DFT results

formula; space group; system; functional; remark; result; measured
Zr₂IrRu₃; R3̄m; -; HSE; doubtful: the average over energy may be far from the value at the Fermi level itself, and can even change the other way; density of states within about 0.2 eV of the Fermi level 0.591 states/eV per atom; -
C₂H₃N (ethanenitrile); Cmc2₁; at a pressure of 3 GPa; r2SCAN+D3(BJ); -; hole mass (harmonic mean over directions) 1.379 m_e; -
W3GaC2; P63/mmc; -2.4% biaxial strain in the (0001) plane; HSEsol; -; computed band gap 0.0 eV; -
A15 Nb₃Ir; -; (111) in-plane biaxial strain of +2.4%, no out-of-plane cell relaxation; HSE; -; computed band gap 0.0 eV; unstrained Nb3Ir (A15, Pm-3n): band gap 0 eV (a metal, no gap)